First-principles data

| Crystal | Space group | Theory | Result |
|---|---|---|---|
| ordered Cs0.25Rb0.75Br | Cmmm | r2SCAN+rVV10 | elastic constant (C11) 24.5 GPa; elastic constant (C12) 3.4 GPa; elastic constant (C13) 17.9 GPa; elastic constant (C22) 38.8 GPa; elastic constant (C23) 3.4 GPa; elastic constant (C33) 24.0 GPa |
| PtTa2C | R-3m | r²SCAN | permittivity at 633 nm (ε1) 0.60; permittivity at 633 nm (ε2) 21 |
| RhNiF6 | R-3 | r2SCAN+U | gap slope with pressure -8.3 meV/GPa; calculated gap slope with log volume 0.35 eV; calculated least direct gap slope with log volume 0.38 eV; log moment slope with log volume -0.01; hydrostatic bulk modulus 42.4 GPa |
| SnSc3Na3O8 | R-3m | r²SCAN | quadrupole coupling size (Sc) 17.2 MHz; highest NQR line (Sc) 3.68 MHz; field gradient Vzz (Sn) 5.05 ×10²¹ V/m²; field gradient's asymmetry (Sn) 0.00 |
| ordered Sr2.5Ca0.5AlO4F | Fmm2 | r²SCAN | distance to the next valence band 0.01 eV |
| TaNbAs2 | Imm2 | r²SCAN | volume 17 Å³ per atom |
| Al3Ga2Mg2 | C2/m | r²SCAN | volume 18 Å³ per atom |
| SnSmF7 | P2_1/c | r²SCAN | electron mass (at 3° from the normal to the ab plane) 0.75 m_e; electron mass (along b) 0.87 m_e; electron mass (at 3° from a) 0.94 m_e |
| CrPbAsO6 | P312 | r2SCAN+U shifted to the HSE06 gap | refractive index at 589 nm (across c) 2.19; refractive index at 589 nm (along c) 1.67 |
| Ir5Mn | Cm | r²SCAN | nearest neighbours (Ir–Ir) 2.67 Å; nearest neighbours (Mn–Ir) 2.68 Å |
| AlRu2Nb6 | C2/m | r²SCAN | interband ε2 (3 eV) 21; interband ε2 (5 eV) 15 |
| Cu5Pt | Cmmm | r²SCAN | elastic constant (C44) 91.2 GPa; elastic constant (C55) 91.7 GPa; elastic constant (C66) 95.5 GPa |